According to B3LYP-D4/C-PCM with no outer waters, aqueous [Ba(C2O4)(H2O)8] (tricapped trigonal prismatic, singlet, ligand bound by 1 carboxyl O; ligand, in any protonation state: oxalate) has a highest harmonic vibrational frequency of 3848 1/cm. At the B3LYP-D4/C-PCM with no outer waters level, [NbO(C₂H₃O₂)(C₂H₄O₂)(OH)₂(H₂O)] in aqueous solution (distorted octahedral, singlet, ligand bound by 2 carboxyl O, protonated at carboxyl O; ligand, in any protonation state: acetate) shows a highest harmonic vibrational frequency of 3797 1/cm. According to B3LYP-D4/C-PCM with no outer waters, [Mo(C₆H₅O₇)(H₂O)₃] in aqueous solution (octahedral, quartet, ligand bound by 1 alcohol O and 2 carboxyl O, protonated at carboxyl O; ligand, in any protonation state: citrate) has a highest harmonic vibrational frequency of 3805 1/cm. At the B3LYP-D4/C-PCM with no outer waters level, [Hf(C₆H₅O₃)(OH)₅]²⁻ dissolved in water (octahedral, singlet, ligand bound by 1 phenolic O; ligand, in any protonation state: maltolate) shows a highest harmonic vibrational frequency of 3841 1/cm. At the B3LYP-D4/C-PCM with no outer waters level, the aqueous [Fe(C₆H₁₉N₄)(OH)(H₂O)₂]³⁺ ion (distorted octahedral, sextet, ligand bound by 3 amine N, protonated at amine N; ligand, in any protonation state: triethylenetetramine) shows a highest harmonic vibrational frequency of 3811 1/cm. At the B3LYP-D4/C-PCM with no outer waters level, [ReO₃(H₂PO₄)(H₂O)₂] in aqueous solution (distorted octahedral, singlet, ligand bound by 1 phosphoryl O, protonated at phosphoryl O ×2; ligand, in any protonation state: phosphate) shows a highest harmonic vibrational frequency of 3778 1/cm. According to B3LYP-D4/C-PCM with no outer waters, aqueous [Te(C6H4O2)(OH)2] (seesaw, singlet, ligand bound by 2 phenolic O; ligand, in any protonation state: catecholate) has a highest harmonic vibrational frequency of 3738 1/cm. According to B3LYP-D4/C-PCM with no outer waters, [Mn(CH₂N₅)₂(H₂O)₄] in aqueous solution (octahedral, sextet, ligand bound by 2 ring N; ligand, in any protonation state: 5-aminotetrazolate) has a highest harmonic vibrational frequency of 3832 1/cm. At the B3LYP-D4/C-PCM with no outer waters level, [Ru(C₂H₄NO₂)₃] in aqueous solution (octahedral, doublet, ligand bound by 3 amine N and 3 carboxyl O; ligand, in any protonation state: glycinate) shows a highest harmonic vibrational frequency of 3535 1/cm. According to B3LYP-D4/C-PCM with no outer waters, [Zn(C₁₀H₈N₂)(H₂O)₄]2+ in water (octahedral, singlet, ligand bound by 2 ring N; ligand, in any protonation state: 2,2′-bipyridine) has a highest harmonic vibrational frequency of 3829 1/cm.